Calculated properties

DyV2Fe10(110) (space group Immm) / DFT-r2SCAN / specific surface energy: 2.30 J/m^2
Ca2Y2O5(201) (space group Cmce) / DFT-r2SCAN / specific surface energy: 1.31 J/m^2
PaIr3(211) (space group Pm-3m) / DFT-r2SCAN / specific surface energy: 2.62 J/m^2
Mn3Pt7(201) (space group C2/m) / DFT-r2SCAN / specific surface energy: 2.03 J/m^2
FeCo3Al2(0001) (space group P-3m1) / r2SCAN+rVV10 / specific surface energy: 2.81 J/m^2
Cs2Mg3SnP4(001) (space group Ibam) / DFT-r2SCAN (remark: may be polar) / specific surface energy: 0.78 J/m^2
GeSe2(11-21) (space group P-3m1) / r2SCAN+rVV10 / specific surface energy: 0.26 J/m^2
NiIr3(213) (space group I4/mmm) / r2SCAN+rVV10 / specific surface energy: 3.16 J/m^2
BaZrTe3(101) (space group Pnma) / DFT-r2SCAN / specific surface energy: 0.31 J/m^2
SrCu2Si2(103) (space group I4/mmm) / DFT-PBEsol / specific surface energy: 1.09 J/m^2
Sr5Si2N6(11-1) (space group C2/c) / DFT-r2SCAN / specific surface energy: 0.90 J/m^2
Sc5As2(310) (space group C2/c) / DFT-r2SCAN / specific surface energy: 1.13 J/m^2
K2SeS2(111) (space group Cmc2_1) / r2SCAN+rVV10 / specific surface energy: 0.34 J/m^2
DyMnFe(100) (space group Imma) / DFT-r2SCAN / specific surface energy: 1.58 J/m^2
BaSi6N8(110) (space group Imm2) / DFT-r2SCAN / specific surface energy: 1.87 J/m^2
Ag3GeTe4 (space group Pm-3m), (310) surface / r2SCAN+rVV10 / specific surface energy: 0.54 J/m^2
SrLaZnRuO6(011) (space group P2_1) / DFT-r2SCAN (remark: may be polar) / specific surface energy: 1.41 J/m^2
La3Cu2In3(10-1) (space group C2/m) / DFT-r2SCAN / specific surface energy: 0.89 J/m^2
Ti4Al(121) (space group Imma) / DFT-r2SCAN / specific surface energy: 1.98 J/m^2
YWN2(20-1) (space group P-1) / DFT-r2SCAN (remark: perhaps lowered by a distortion) / specific surface energy: 1.27 J/m^2
PdSiS3 (space group C2/m), (20-1) surface / DFT-r2SCAN / specific surface energy: 0.04 J/m^2
Ni3Sn4(510) (space group C2/m), ISPIN = 1 / DFT-r2SCAN / specific surface energy: 1.05 J/m^2
Li2Ba2ThS5 (space group C2/m), (31-1) surface / r2SCAN+rVV10 / specific surface energy: 0.62 J/m^2
BiInTe(101) (space group Pnma) / r2SCAN+rVV10 / specific surface energy: 0.51 J/m^2